First-principles data

- (101̄4) facet of NiCl₂, top Ni atom (originally bonded to 5 Cl) carrying 1 py (py = pyridine), 1.44 nm² surface cell: r2SCAN+rVV10 Bader charge of the Ni atom 1.14 e, total Bader charge of the ligands 0.13 e, outward displacement of the Ni atom 0.27 Å, length of the Ni atom's shortest bond to the surface 2.37 Å, number of the Ni atom's remaining bonds to the surface 5
- dissociation of adsorbed CH₂C(CH)O into adsorbed CH₂C(C)O and H on Ru(0001): rev-vdW-DF2 C-H distance in the transition state (breaking bond) 1.61 Å, magnitude of the transition state's imaginary frequency (rigid slab) 836 cm-1, net Bader charge on the adsorbate in the transition state -0.95 e, zero-point correction to the forward barrier -0.12 eV
- ZnInGaO₄ (R3m, #160), substitutional Ca on the Ga site (CaGa), ordered structure, -1 charge state, defect concentration 1×10²⁰ cm⁻³, electron-phonon scattering neglected: PBEsol (partly with r2SCAN force constants) + T-matrix and Boltzmann transport (remark: the same calculation in r2SCAN missed its lab check on dopants that give free carriers; the defect's scattering is probably a little low; the real, disordered material conducts heat much less well) mean phonon-defect scattering rate (0.5 THz) 0.0098 ns⁻¹, mean phonon-defect scattering rate (1 THz) 0.16 ns⁻¹, mean phonon-defect scattering rate (1.5 THz) 0.88 ns⁻¹, mean phonon-defect scattering rate (2 THz) 8.3 ns⁻¹, mean phonon-defect scattering rate (3 THz) 30 ns⁻¹, mean phonon-defect scattering rate (4 THz) 41 ns⁻¹
- the aqueous conversion of [Pb(NH3)3(H2O)2]²⁺ (roughly square pyramidal, singlet) to [Pb(NH3)3(H2O)]²⁺ (seesaw, singlet), balanced by liquid water: PBE0-D3(BJ)/SMD//B3LYP-D4 with no outer waters (remark: not checked against measurements) standard Gibbs energy change at 25 °C -5.9 kJ/mol
- Ca and Zr co-doped wurtzite AlN (8.33% and 8.33% of cation sites, respectively), film orientation (0001), -2% biaxial strain, Al₄₀Ca₄Zr₄N₄₈ simulation cell, one quasi-random structure: LDA (remark: not checked against measurements) static permittivity perpendicular to c (at fixed strain) 9.22, static permittivity along c (at fixed strain) 11.25
- amorphous In-Ga-Zn oxide (In:Ga:Zn = 5:1:6), In atom (bonded to 5 O; 2.56 Å from the defect) at an O vacancy holding one H (charge +1; as H on metal; the missing O was bonded to 3 In; nearest metals In at 2.1 Å, In at 2.3 Å, In at 2.6 Å, In at 2.9 Å and In at 3.3 Å): r²SCAN (remark: such values missed their lab check, which had only other elements; a learned potential made the glass) quadrupole coupling C_Q of ¹¹⁵In -235 MHz, field-gradient asymmetry η 0.41
- free pair of neutral fluorine and indium atoms, lowest-lying state found, classical elastic scattering, repulsive part of the interaction, vs. relative kinetic energy: scalar-relativistic r2SCAN (remark: not checked against measurements) momentum-transfer cross section (at 100 eV) 3.19 Å², momentum-transfer cross section (at 300 eV) 1.88 Å², momentum-transfer cross section (at 1000 eV) 0.933 Å², momentum-transfer cross section (at 3000 eV) 0.432 Å²
- S on the Al site at the coincidence interface between NiAl(110) and O-terminated α-quartz SiO₂(0001), Γ = 1/1.74 atoms/nm², 15:8 interface supercell, twisted by 30°, SiO₂ lattice strained 2.9% and 0.8%: r²SCAN (remark: not checked against measurements; an idealized interface, with no sites tried inside the SiO2; the partner has distorted; a lower, rearranged form isn't counted; the solute relaxes over 1 Å off that site) segregation energy from a substitutional site in bulk NiAl (negative if bound) (most stable site) -2.74 eV
- Si₀.₅Ge₀.₅(100) with Si–OH and Ge–H on every dimer, alternating between the two sides of the row, etch step (*Ge)(*GeH)(*Si)Si(OH) + HF(g) + HF(g) → (*Ge)(*Si)SiF(OH) + *GeH2 + HF(g) (HF breaking the Si-Ge dimer bond, with a second HF as the proton's relay), target Si bound before the step to O at 1.66 Å, another Si at 2.36 Å and two Ge neighbours at 2.40 and 2.46 Å, 2.46 Å bond severed, in-plane cell area 1.22 nm²: RPBE//r2SCAN+rVV10 (remark: r2SCAN+rVV10 missed its lab check on barriers; one random arrangement of the alloy) activation barrier (from the adsorbed state) 1.46 eV, transition-state energy (relative to the separated reactants) 0.75 eV, reverse barrier (from the adsorbed products) 1.76 eV
- amorphous-phase Zn₂SiO₄, reaction Si-O + HF → Si-F + H-O of one molecule with one Si-O bond, single site picked for low TS energy, d(Si–O) = 1.64 Å, attacked Si coordination 4 O, leaving O coordination 1 Si + 2 Zn, angles to the bond at that O = 108°, 125°: rev-vdW-DF2 on r2SCAN+rVV10 geometries (remark: the same calculation in r2SCAN+rVV10 missed its lab check on reaction energies; a learned potential made the glass; other bonds change too; the search is unsure in glasses with a metal; includes a lasting rearrangement of the glass) reaction energy (from the free gas and the empty glass, negative if favourable) -0.31 eV
- gaseous Se(SiH3)⁺, triplet, cation of: (silyl)selenium: B2GP-PLYP-D3(BJ)//ωB97X-D3(BJ) (remark: the singlet is spin-contaminated, so the true gap is probably about twice this) electronic energy of the singlet relative to the triplet 0.43 eV
- c-Si, N–Pt defect pair (NSi–PtSi), charge 0, spin 1/2, about C1 symmetry, nucleus: Si with 4 Si at 2.35 to 2.38 Å, 3.81 Å from the atom with the most spin: HSE06 (remark: this charge is never the stable one) net spin on the atom (in its Voronoi cell) 0.039 electrons, net s spin on the atom (in its PAW sphere) 0.004 electrons, net p spin on the atom (in its PAW sphere) 0.011 electrons, net d spin on the atom (in its PAW sphere) 0.002 electrons
- O-vacancy defect near the interface of an amorphous Al₂O₃ film on amorphous SiO₂, within a-Al₂O₃, 2.1 Å beyond interface 2, first shell of 3 Al: HISS (remark: one site in one model; shallow levels aren't counted; includes a wider rearrangement of the stack; a lower structure may be missing) stable charge with the Fermi level at the VBM of amorphous Al2O3 2 e, stable charge with the Fermi level at the CBM of amorphous Al2O3 -2 e
- gallium adatom on freestanding polycrystalline-type graphene with a 21.8° tilt grain boundary of pentagon-heptagon (5-7) dislocations: r2SCAN+rVV10 (remark: not checked against measurements) barrier to pass through the sheet from where it lands 7.21 eV
- P-doped amorphous SiO2 (PSG) with eight Si atoms for every P atom (simulation cell Si₃₂P₄O₇₄), one He atom: transition-state theory on PBE0-D3(BJ) on r2SCAN+rVV10 geometries (remark: not checked against measurements; the glass is a bond-switching model; uncertain by an order of magnitude or more; a real film may be far more permeable) log10 of the permeability in mol/(m s Pa) (dilute gas, 25 °C, median over 5 cells) -16.6, log10 of the permeability in mol/(m s Pa) (dilute gas, 200 °C, median over 5 cells) -15.3, log10 of the permeability in mol/(m s Pa) (dilute gas, 400 °C, median over 5 cells) -14.7, log10 of the permeability in mol/(m s Pa) (dilute gas, 900 °C, median over 5 cells) -14.0
- In and Gd co-doped wurtzite AlN (12.5% and 12.5% of cation sites, respectively), unstressed, disorder represented by a single Al₃₆In₆Gd₆N₄₈ quasirandom cell: r2SCAN+rVV10 mean Bader charge of Al 2.49 e, mean Bader charge of Gd 1.86 e, mean Bader charge of In 1.54 e, mean Bader charge of N -2.29 e
- β-Si₃N₄(101̄0) slab carrying 4.5 NH₂ and 4.5 NH per square nanometer, recoil ejection of H from the surface, H recoil perpendicular to and away from the surface, outermost site, 1 H–N surface bond, cell area 1.32 nm², 0 K: r2SCAN molecular dynamics (remark: not checked against measurements; from the kinematics of one elastic head-on hit from behind, so not a sputtering threshold) minimum He ion energy to give the threshold recoil 8.37 eV, minimum Ne ion energy to give the threshold recoil 29.7 eV, minimum Ar ion energy to give the threshold recoil 56.0 eV, minimum Kr ion energy to give the threshold recoil 115 eV, minimum Xe ion energy to give the threshold recoil 178 eV, minimum electron energy to give the threshold recoil 2.47 keV
- bare molybdenum(110), reaction MoO2Cl2 → MoO2Cl* + Cl* at a full inhibitor layer of diethyl sulfide (bound by Et2S → C2H5S* + C2H5*; 2.6 per nm²), less one molecule per cell,, 1.54 nm² supercell, gas pressure 10 Pa: transition-state theory on r2SCAN+rVV10 (remark: not checked against measurements; an upper limit; the reference layer relaxed to a lower form; with estimated vibrations) log10 of the reaction probability per collision (400 °C) 0.0
- amorphous In2O3, O atom (bonded to 3 In; to 4 In without the defect; 3.55 Å from the defect) at interstitial H (charge -1; as H on metal; nearest metals In at 1.8 Å, In at 2.2 Å, In at 2.8 Å, In at 3.4 Å and In at 3.5 Å): LAK on r2SCAN geometries (remark: such values missed their lab check; a learned potential made the glass; usually not the lowest form at this charge) quadrupole coupling C_Q of ¹⁷O 2.97 MHz
- tungstenite (WS₂) (P6₃/mmc, #194), substitutional Sn on the W site (SnW): DD-RSH-CAM transition level above valence band (-1/-2) 1.08 eV, transition level below conduction band (-1/-2) 0.54 eV
- Ca and Si co-doped wurtzite GaN (8.33% and 8.33% of cation sites, respectively), film orientation (0001), +2% biaxial strain, Ga₄₀Ca₄Si₄N₄₈ simulation cell, one quasi-random structure: r2SCAN+rVV10 (remark: not checked against measurements) longitudinal sound speed along c at open circuit 7.67 km/s
- Ca/Si co-doped rocksalt GaN with 4.17% Ca and 4.17% Si on the cation sites, unstressed, disorder represented by a single Ga₄₄Ca₂Si₂N₄₈ quasirandom cell: r2SCAN+rVV10 mean Bader charge of Ga 1.75 e, mean Bader charge of Si 3.09 e, mean Bader charge of Ca 1.42 e, mean Bader charge of N -1.79 e
- OH-terminated m-HfO₂(1̄11) (terminal OH: 2.3 nm⁻², bridging OH: 2.3 nm⁻²), surface Hf atom (bonded to 6 O, and to Cl of the adsorbate; 1.8 Å below the adsorbate-free surface's top heavy atom; one of 3 alike) beside reacted ZrCl4 (split into Cl3Zr (on Hf and O) and Cl (on Hf)), adsorbed at an areal density of 0.76/nm²: r2SCAN ΔSCF on r2SCAN+rVV10 geometries (remark: its lab check passed, but had no case like this; its calibration, in a metal, may not carry over; other products may be lower; less sure for a transition metal in a compound) core-level Hf 4f7/2 binding energy (from the vacuum level of the adsorbate-free surface, calibrated to one measured line) 21.42 eV
- 3C-SiC, substitutional Ta on the C site (TaC), q = +1, Ta relaxed off-site, no electron–phonon scattering, defect density 1e20 cm⁻³: r2SCAN + T-matrix and Boltzmann transport (remark: this method missed its lab check on dopants that give free carriers; the defect's scattering is probably a little low; may not be converged in the phonon mesh) lattice thermal conductivity at 300 K (free paths limited by boundaries to 20 nm) 25.2 W/(m K), lattice thermal conductivity at 300 K (free paths limited by boundaries to 100 nm) 46.6 W/(m K), lattice thermal conductivity at 300 K (free paths limited by boundaries to 1000 nm) 65.3 W/(m K)